Calculations on Ag$_{2}$In$_{2}$Se$_{3}$Te in C2, no. 5 with MS2 (remark: doubtful: it includes the strain energy of another functional's geometry) yield an energy of formation of -0.33 eV per atom. Calculations on Ti$_{4}$NiPd in Cmmm, no. 65 with DFT-PBEsol yield a volume of 14.9 Å³ per atom. Calculations on PtPd$_{2}$Al in P4/mmm, no. 123 with DFT (r2SCAN) (remark: without LO-TO splitting) yield a top optical phonon of 233 cm⁻¹. With DFT (LDA), we obtain for Na$_{2}$YScS$_{4}$ in P-3m1, no. 164 (remark: doubtful: it includes the strain energy of another functional's geometry) an energy of formation of -1.90 eV per atom.